Calculated properties

A Zn_Mg center in Mg4Rh7As6 [Im-3m] (sublattice concentration 1/8) was studied in PBEsol+DMFT, where its largest lasting moment of a d shell in the paramagnet equals 0.086 μB and its largest instantaneous moment of a d shell equals 1.168 μB. A neutral Ti_Hf center in ordered Hf0.5Ti0.5Al [P4/mmm] (periodic cell with 32 atoms) was studied in r2SCAN+SOC, where its density of states within about 0.4 eV of the Fermi level equals 0.747 states/eV per atom. Ti2Pt2In [P4/mbm] was studied in DFT (PBEsol), where its volume equals 16.8 Å³ per atom. A (110)-oriented surface of LaN2 [Fm-3m] (t_film = 4.1 Å) was studied in r2SCAN+SOC, where its calculated band gap equals 0.00 eV. Within r2SCAN meta-GGA, Ta3TiCu6Ga2 [Cm] is found to have a formation energy of 0.02 eV per atom. A neutral v_Al center (next to 1 N) in Ga4Al3N3P4 [Cm] (periodic cell with 42 atoms) was studied in DFT-LDA (remark: doubtful), where its net spin moment of the cell equals 0.000 μB and its largest spin moment on one atom equals 0.000 μB. Within OFR2, a Be_Ge center (site 2 of 2) in germanium [P43212] (sublattice concentration 1/24) (remark: doubtful: it includes the strain energy of another functional's geometry) is found to have a substitution energy of 1.75 eV. A neutral v_Ba center in BaAuP [P-3m1] (periodic cell with 54 atoms) was studied in r2SCAN meta-GGA, where its density of states within about 0.4 eV of the Fermi level equals 0.133 states/eV per atom. Within HSE06 hybrid DFT, Sc3HfO6 [P21/m] is found to have a volume of 10.9 Å³ per atom. Within r2SCAN+D3(BJ), GaAlS3 [Cmc21] is found to have a mean electron effective mass of 0.46 electron masses. An Ag_Bi center in Ga2SnBi2 [I4/mmm] (sublattice concentration 1/10) was studied in r2SCAN meta-GGA, where its density of states within about 0.4 eV of the Fermi level equals 0.470 states/eV per atom. Within BLYP, a neutral Ga-on-Si antisite in RuCoGaSi [F-43m] (32-atom cell) is found to have a density of states within about 0.4 eV of the Fermi level of 0.406 states/eV per atom.